Compound; Space group; Method; Calculated E_g [eV]
KO6Te2; C2/m; HSE06; 2.51